r²SCAN predicts that Au6ZnCu2 in #2 (remark: doubtful: the cell and its end members may not have kept one structure) has an energy of mixing ΔE_mix (reference states: Au2Cu and Au2Zn, both in space group C2/m) of -8.518 meV per atom.